Calculations on the elementary step cyclo[C(O)CCH2CHCHCHCHCH]* → cyclo[C(O)CCH2CHCHCCHCH]* + H* on the Rh(100) surface with harmonic transition-state theory on rev-vdW-DF2 (remark: this method missed its lab check on barriers) yield a base-10 logarithm of the forward reaction rate constant in s⁻¹ at 200 °C of 8.5, a base-10 logarithm of the forward reaction rate constant in s⁻¹ at 300 °C of 9.3, a base-10 logarithm of the forward reaction rate constant in s⁻¹ at 400 °C of 9.9 and a log10 k_b (s⁻¹ per site, unit coverages) at 300 °C of 6.6. Calculations on the reaction Ru(C2H5)Cp(CO)2* → Ru(C2H5)(CO)2* + (Cp)* on Ru(10-15) precovered with 8.9 O per nm² (1.69 nm² cell) with harmonic transition-state theory on rev-vdW-DF2 (remark: this method missed its lab check on clean surfaces' barriers; the layer rearranges into a higher form than its reference, and a lower one may exist; the layer has a lower arrangement that the search missed; the search may have missed a lower arrangement of the layer; DFT didn't follow the whole path; may be too fast, as any rise to the separated fragments isn't counted) yield a base-10 logarithm of the forward reaction rate constant in s⁻¹ at 200 °C of -5.4, a base-10 logarithm of the forward reaction rate constant in s⁻¹ at 300 °C of -2.2 and a base-10 logarithm of the forward reaction rate constant in s⁻¹ at 400 °C of 0.1. Calculations on a wurtzite-phase Ga0.67Sc0.33N (0001) layer between two grounded Al-terminated IrAl (001) contacts (8 cation planes thick, ordered alloy with zigzag chains of the rarer cation, CsCl-type IrAl strained to fit the film, abrupt single-domain model) with r²SCAN+rVV10 (remark: not checked against measurements) yield a zero-field out-of-plane polarisation of the structure at the film centre, referenced to the layered hexagonal structure of 120.3 μC cm⁻², an electric displacement at the centre of the film of 124.2 μC cm⁻², a strain normal to the interface at the film's mid-thickness, taking bulk with the same in-plane lattice as zero of 0.4 % and a mean out-of-plane polar shift between the cation and anion sublattices in the bulk of 0.58 Å. With r²SCAN ΔSCF on r²SCAN+rVV10 geometries, we obtain for an F atom (bonded to Ge of the surface) of reacted NF3 (split into FN (on Ge and Si), F (on Si) and F (on Ge)) on Si0.5Ge0.5(100)-(2×1), with one Cl on each dimer atom (coverage 0.82 per nm²) (remark: not checked against measurements; one random arrangement of the alloy; other products may be lower) a F 1s BE shift (reference: F attached to N in NF3 vapor) of -4.80 eV, a F 1s BE shift, initial-state part (reference: F bonded to N in gas-phase NF3) of -2.11 eV and a final-state relaxation contribution to the F 1s chemical shift from fluorine bonded to nitrogen in the free NF3 molecule of -2.69 eV. Calculations on a Pt_Al center in AlN (charge +2, spin 1/2, about Cs symmetry, nucleus: Al with 4 N at 1.87 to 1.96 Å, 3.25 Å from the atom with the most spin, mean of 2 alike) with HSE (remark: the isotropic part lacks core polarization) yield an isotropic hyperfine parameter a for ²⁷Al of 4.94 MHz and a ²⁷Al anisotropic hyperfine constant b (A∥ = a + 2b) of 0.75 MHz. With BEEF-vdW + harmonic transition-state theory on rescaled rev-vdW-DF2 geometries and vibrations, we obtain for near-surface S out-diffusion in C54-TiSi2(111) (Si-terminated) (axes a < b < c, 1.5 S atoms/nm², from its most stable site up to 2.15 Å deep to that on the surface) (remark: not checked against measurements; the clean surface is partly reconstructed; a host atom moved far off its site; metastable, as a structure with a displaced host atom lies lower; the saddle leads to a state with a displaced host atom) a base-10 logarithm of the rate constant in s⁻¹ at 200 °C of 9.5, a base-10 logarithm of the rate constant in s⁻¹ at 300 °C of 10.0 and a base-10 logarithm of the rate constant in s⁻¹ at 400 °C of 10.4. With r²SCAN+rVV10, we obtain for the etch step (*Si)(*SiH)2Si(NH2) + H2O(g) → (*Si)(*SiH)Si(NH2)(OH) + *SiH2 (H2O breaking the Si-Si chain bond) on Si(110) with a monolayer of H (one on each outermost Si atom) (1.25 nm² cell) a change in zero-point energy from the adsorbed reactant to the transition state of -0.11 eV, a zero-point correction to the barrier measured from the separated reactants of -0.03 eV, a vibrational zero-point correction to ΔE_ads of the unreacted molecule of 0.08 eV and a change in zero-point energy from the separated reactants to the product of 0.07 eV. Calculations on the reaction CH2CCHCCH2* → CH2CCHCCH* + H* on Ni/Si-terminated NiSi(010) (axes b < a < c) with rev-vdW-DF2 (remark: not checked against measurements) yield a ΔE of reaction with adsorbates at infinite separation of 0.13 eV. Calculations on the (Ta_Hf + Sr_Hf) complex in ordered Hf0.5Zr0.5O2 (Pc, No. 7) (polar orthorhombic phase, Hf and Zr in alternate (001) planes, charge 0, spin 1/2, about C1 symmetry, nucleus: Zr with 7 O at 2.03 to 2.29 Å, 4.01 Å from the atom with the most spin) with PBEsol on HSE06 geometries (remark: this charge is never the stable one; the isotropic part is numerically unsure by about 3 MHz; the isotropic part lacks core polarization) yield a ⁹¹Zr isotropic hyperfine coupling constant of -11.2 MHz. With r²SCAN ΔSCF, we obtain for a Zn atom (neighbours O at 1.93, 1.96 and 2.03 Å; H at 1.60 Å; nearest metal Zn at 2.91 Å; 1.6 Å from the defect) at an O vacancy holding two H (charge 0; as two H on metals; the missing O was bonded to 4 Zn; nearest metals Zn at 1.6 Å, Zn at 1.8 Å, Zn at 2.3 Å, Zn at 2.6 Å and Zn at 3.4 Å) in Ga-Zn-O in the amorphous phase (Ga:Zn at. ratio 1:2) (remark: not checked against measurements; a learned potential made the glass) a Zn 2p core-level binding energy shift relative to the Zn average in the defect-free film of 0.17 eV. With HSE06 on r²SCAN geometries, we obtain for an O atom (bonded to 2 Ga and 1 Zn; 3.56 Å from the defect) at an O vacancy holding one H (charge -1; as H on metal; the missing O was bonded to 2 Ga and 2 Zn; nearest metals Ga at 1.8 Å, Zn at 2.2 Å, Ga at 2.4 Å, Zn at 3.3 Å and Ga at 3.6 Å) in amorphous In-Ga-Zn oxide (In:Ga:Zn = 1:3:2) (remark: such values missed their lab check; a learned potential made the glass; metals trap two of the electrons, and in HSE06 such forms are almost never as stable as charge +1) a ¹⁷O QCC (C_Q) of -2.78 MHz. Calculations on one scandium atom on an unsupported 1H-MoTe2 monolayer with a pair of tellurium vacancies stacked directly above one another in the two faces (at the transition state for passing through) with r²SCAN+rVV10 yield an atom-to-midplane distance of the sheet of 1.55 Å, a net atomic charge of Sc from Bader analysis of 1.43 e, a site-projected moment of Sc (Hirshfeld scheme) of 0.07 Bohr magnetons, a total spin magnetic moment of 1 Bohr magnetons, a minimum Sc–Mo separation of 2.71 Å and a minimum Sc–Te separation of 2.96 Å. Calculations on a vacant O site near the boundary between HfO2/SiO2 and a Si0.5Ge0.5(001) layer constrained to the in-plane Si lattice constant (0.3 Å into the Si0.5Ge0.5 from interface 1, the upper (001) face of Si0.5Ge0.5 against SiO2, total charge 0, reaction: Si-Si + H2O → Si-OH + H-Si) with r²SCAN+rVV10 (remark: one path at one site in one model; not checked against measurements) yield an E_IS − E(site⁰) − E(H2O, gas) of -1.84 eV, a transition-state energy relative to the isolated neutral site and gas-phase H2O of 1.37 eV and an E_FS − E(site⁰) − E(H2O, gas) of -0.23 eV. With r²SCAN+rVV10, we obtain for antipolar orthorhombic (Pbca) Hf0.75Zr0.25O2 doped with 6.25 cat.% Ti (stress-free, one quasi-random Hf23Zr7Ti2O64 cell) an effective coordination number (ECN) of Ti of 6.4, an average length of bonds to Ti of 2.043 Å, an effective coordination number (ECN) of Hf of 6.9, an average length of bonds to Hf of 2.132 Å, an effective coordination number (ECN) of Zr of 6.9 and an average length of bonds to Zr of 2.144 Å. With rev-vdW-DF2, we obtain for the band of the free S-H stretch of weakly hydrogen-bonded SH2 bonded to Zn (one mode per cell) at the reacting site after the step S-H* + HfCl4 → S-HfCl3* + HCl on zinc-blende ZnS(110) with 1 ML of H2S (one per surface Zn), one-third dissociated into SH and H (1.2 nm² cell) (remark: not checked against measurements; the product may have lower forms) a surface-normal component of the infrared intensity per cell of 0.1 km/mol. With HSE, we obtain for a Hf_C center in C (Fd-3m, No. 227) (in its lowest form at each charge) a thermodynamic transition level ε(+1/0) relative to the valence band maximum at a hydrostatic volumetric strain of -1.5% of 0.513 eV, a thermodynamic transition level ε(+1/0) relative to the valence band maximum at a hydrostatic volumetric strain of +1.5% of 0.499 eV, a charge transition level ε(+1/0) relative to the VBM at -2% biaxial strain in the (001) plane, most favorable defect orientation of 0.446 eV, a charge transition level ε(+1/0) relative to the VBM at +2% biaxial strain in the (001) plane, most favorable defect orientation of 0.317 eV, a thermodynamic transition level (+1/0) relative to the valence band maximum, uniaxial stress along [110] giving -1% strain, energetically preferred orientation of 0.479 eV and a thermodynamic transition level (+1/0) relative to the valence band maximum, uniaxial stress along [110] giving +1% strain, energetically preferred orientation of 0.493 eV. Calculations on the band of the antisymmetric C-H stretch of CH3 bonded to Si (the highest in wavenumber of 3 such; 2 modes per cell) at the reacting site after the step SiMe3(NMe2) → SiMe3* + NMe2* on bare GaN(10-10) (1.0 nm² cell) with r²SCAN+rVV10 (remark: the product may have lower forms) yield a harmonic vibrational frequency (intensity-weighted average) of 3156 cm^-1, an anharmonicity-corrected wavenumber (Morse model) of 3027 cm^-1 and a harmonic frequency of the deuterated isotopologue (D replacing H) of 2330 cm^-1. Calculations on Mn on Ga's site in zinc-blende GaAs (F-43m) (charge -1, spin 5/2, about Td symmetry, nucleus: Mn with 4 As at 2.51 Å, part of the defect and with the most spin) with PBEsol on HSE06 geometries (remark: transition-metal guests' couplings missed their lab check; the orbital term is left out, and may be large) yield an isotropic part of the manganese-55 hyperfine interaction of -46.3 MHz and a dipolar part T of the ⁵⁵Mn hyperfine interaction (A∥ = a_iso + 2T) of 0.00 MHz. Calculations on B diffusion along the Σ5 (001) twist grain boundary in bcc Mo with GGA-PBEsol (remark: the same calculation in r2SCAN missed its lab check) yield a segregation energy referenced to the solute's lowest-energy site in bulk Mo (negative values favor segregation) of -3.37 eV. With r²SCAN, we obtain for an O atom (bonded to 1 In, 2 Ga and 1 Zn; 3.94 Å from the defect) at interstitial H (charge -1; as a hydroxyl; nearest metals Ga at 2.3 Å, Ga at 2.5 Å, Ga at 2.5 Å, Ga at 2.6 Å and Ga at 2.7 Å) in amorphous multicomponent oxide with In, Ga and Zn cations in a mole ratio of 1:4:1 (remark: not checked against measurements; a learned potential made the glass; it may ionize in a larger cell; metals trap two of the electrons, and in HSE06 such forms are almost never as stable as charge +1; without the cell's charged background, about 0.2 eV higher per unit of positive charge; with the core hole its sign may differ) an initial-state contribution to the O 1s binding energy shift from the average over O atoms in the defect-free film of 0.32 eV and a ΔE_B(O 1s, initial state) with respect to the same site in the defect-free cell of 0.02 eV. Calculations on the (V_O + Si_Y) complex in bixbyite Y2O3 (charge 0, spin 1/2, on the Y site with 6 O at a mean 2.28 Å, about C1 symmetry, nucleus: Y with 5 O at 2.14 to 2.36 Å, 3.83 Å from the atom with the most spin) with HSE (remark: this charge is never the stable one; the isotropic part lacks core polarization) yield an A_iso(⁸⁹Y) of -10.7 MHz and an axial component b of the ⁸⁹Y hyperfine tensor (where A∥ = a + 2b) of -1.35 MHz. Calculations on Hf-substituted 2H-WSe2 (P63/mmc, 4.17% of W replaced, N_Hf = 6.7×10²⁰ cm⁻³) (bulk layered crystal, periodic array of neutral dopants, at the undoped r2SCAN+rVV10 lattice, no spin-orbit coupling) with HSE06 on r²SCAN+rVV10 geometries (remark: not checked against measurements; its carriers are neither clearly free nor bound) yield an E_c(0.25 of K→H) − E_CBM in the undoped host of 0.256 eV, a change on doping in the energy of the conduction valley at 0.25 of the way from K to H relative to the band edge of 0.015 eV and a K valley depth below the valence band maximum (undoped host) of 0.190 eV. With RPBE//rev-vdW-DF2, we obtain for cleavage of HCO* into CO* + H* on a D0₂₃ ZrAl3(110) slab terminated by Al (remark: not checked against measurements) a ΔE of reaction with adsorbates at infinite separation of 0.01 eV. With HSE, we obtain for a B_Sr center in orthorhombic SrBi2Ta2O9 (Cmc21, No. 36) (with the pure elements as reservoirs) (remark: not checked against measurements) a defect formation enthalpy with the Fermi energy at midgap of 2.41 eV, a favoured charge state with the Fermi energy at the middle of the band gap of 1 e and a defect formation energy of the +1 charge state for E_F at the valence band edge of 0.53 eV.